DFT results

Q: What does rVV10 give for C6H9N3S2 (space group No. 4) (+2.4% biaxial strain parallel to (001), zero out-of-plane strain) (remark: doubtful: the cell isn't fully relaxed)?
A: The harmonic mean of the directional hole effective masses is 6.137 m_0, the strain energy is 0.743 meV atom⁻¹ and the ⟨σ∥⟩ (tension positive) is 0.410 GPa.

Task: estimate the rev-vdW-DF2 result for Hf3S5Te (space group No. 156) ([11-20], [0001] shear strain component = +4.5%).
Answer: electronic density of states near the Fermi level (within about 0.2 eV) 0.208 states/eV per atom, strain energy 1.625 meV atom⁻¹ and τ 0.494 GPa